Formula; Space group; Theory; Hole mass (harmonic mean over directions) [m_e]
Sc2AlN3; Cmc21; DFT-LDA; 0.413
LiCa3MgB3N6; R-3m; DFT-LDA; 0.799